| Formula | Case | Theory | Remark | Result |
|---|---|---|---|---|
| dimerized Ge(100)-(2×1) slab with one Ge–SH and one Ge–H bond per dimer (all Ge–SH on the same side of the row) | band of the antisymmetric Hf-Cl stretch of Cl bonded to Hf (one mode per cell) at the reacting site after the step S-H* + HfCl4 → S-HfCl3* + HCl, 1.3 nm² cell | DFT (PBEsol) | not checked against measurements; the product may have lower forms; rough, from few k-points | IR band intensity per simulation cell (sum over both field directions parallel to the surface) 190 km/mol |
| the first intermediate in the aqueous cleavage of the Si-O bond of Si(OH)2F-OSiH3 (a cluster model of SiO2) by HF | 6 further explicit waters, etchant at 1 mol/L, associative path; at this point: adduct | ωB97M-V/SMD//B3LYP-D4 | - | Si-O Wiberg bond order (bond to the leaving group) 0.68; IAO charge on the central Si atom 1.94 e; intrinsic atomic orbital (IAO) charge of the departing oxygen -1.02 e |
| adsorbed SiH2Cl on tetragonal WSi2(112) (Si termination, 8.0 Cl/nm² preadsorbed) | 1.24 nm² cell | optB88-vdW//rev-vdW-DF2 | the same calculation in rev-vdW-DF2 missed its lab check on clean surfaces; the surface itself rearranges; the layer rearranges into a higher form than its reference, and a lower one may exist; the layer has a lower arrangement that the search missed; may include a further rebuilding of the surface | formation energy taking SiH4(g), HCl(g) and H2(g) as reference states -1.07 eV; ΔE_ads relative to the clean surface (positive = weaker adsorption) 0.69 eV |
| MgO | nearest-neighbor F_O–Ti_Mg pair, charge +1, spin 1, about C4v symmetry | PBEsol on HSE06 geometries | - | total net spin on fluorine atoms 0.06 electrons; total net spin on magnesium atoms 0.08 electrons; total net spin on oxygen atoms 0.24 electrons; total net spin on titanium atoms 1.61 electrons |
| gas-phase Rh(C2H4)2(acac) + GeH4 oxidative addition yielding RhH(C2H4)2(GeH3)(acac) | acac: acetylacetonate | r2SCAN-D4//ωB97X-D3(BJ) | the same calculation in ωB97M-V missed its lab check on activation energies | activation enthalpy at 298 K relative to the separated reactants on the singlet surface 24.5 kJ mol⁻¹ |
| amorphous InGaZnO_x (In/Ga/Zn molar ratio 1/4/1) | Ga atom (bonded to 4 O; 3.60 Å from the defect) at an O vacancy holding one H (charge -1; as H on metal; the missing O was bonded to 2 Ga and 1 Zn; nearest metals Ga at 1.3 Å, Ga at 1.7 Å, Zn at 2.1 Å, Ga at 3.0 Å and Ga at 3.5 Å) | DFT (r2SCAN) | not checked against measurements; a learned potential made the glass; metals trap two of the electrons, and in HSE06 such forms are almost never as stable as charge +1; without the cell's charged background, about 0.2 eV higher per unit of positive charge; with the core hole its sign may differ | initial-state ΔBE(Ga 1s) vs. the Ga mean in the defect-free film 0.11 eV; change in the atom's initial-state Ga 1s binding energy on introducing the defect -0.06 eV |
| HF-mediated Si–O bond scission in the SiO2 model cluster Si(OH)3-OSi(OH)3 in water | no further explicit waters, etchant at 1 mol/L, associative path | ωB97M-V/SMD//B3LYP-D4 | this method missed its lab check | Gibbs free energy of the reactant complex relative to the separated reactants at 25 °C 4.1 kJ mol⁻¹; Gibbs energy of activation for TS1 measured from the separated reactants (Si-F formation and H transfer, 25 °C) 91.4 kJ mol⁻¹; ΔG of the adduct intermediate with respect to the separate reactants at 25 °C 3.4 kJ mol⁻¹; Gibbs free energy ΔG at 25 °C of the second transition state, in which the Si–O bond breaks and H is transferred, referenced to infinitely separated reactants 93.6 kJ mol⁻¹; Gibbs free energy of the product complex relative to the separated reactants at 25 °C -6.7 kJ mol⁻¹ |
| shorted capacitor of polar (Pca21) Hf0.5Zr0.5O2 (001) on Ti-ended TiN(111) and under Ir(111) | 8 cation planes thick, ordered alloy, rock-salt TiN and fcc Ir strained to fit the film, abrupt single-domain model, polarization counted from cubic fluorite, at the bottom electrode | spin-polarized r2SCAN+rVV10 on geometries relaxed without spin | the same calculation in r2SCAN+rVV10 missed its lab check; the top electrode is strained by up to 6.9%; includes any change in the interface's bonding | change in electron barrier height on polarisation reversal (pointing away from the electrode minus towards it) 0.70 eV |